Calculations on intermetallic MgAg3Au2 [Cmmm] with DFT (r2SCAN) yield an unscreened intraband plasma energy of 7.70 eV, a smallest principal Drude plasma energy ħω_p of 7.47 eV, a negative of the ratio of the real to the imaginary part of the permittivity at 633 nm of 3.3, a solar-weighted absorptance of an optically thick sample of 15 %, a fraction of daylight transmitted by a 10-nm-thick film of 46 % and a spectral extent of optical hyperbolicity of 0.00 eV.